{"formula": "CoFeGaTi(110)", "sg": "F-43m", "case": "6.1 Å thick film", "xc": "r2SCAN", "remark": "doubtful", "avg. NN distance rNN [Å]": 2.447, "slab thickness between the outermost nuclei [Å]": 4.378, "closest atom–atom distance [Å]": 2.434}